Sc(CH3NCH2) adsorbed on Al/Sc-terminated Al3Sc(111) | rev-vdW-DF2 | shortest bond from adsorbate Sc to surface Al 2.70 Å | shortest bond from adsorbate Sc to surface Sc 3.22 Å | shortest bond from adsorbate C to surface Al 2.21 Å | shortest bond from adsorbate C to surface Sc 2.51 Å | shortest bond from adsorbate N to surface Sc 2.23 Å | longest C-H bond length within the adsorbate 1.11 Å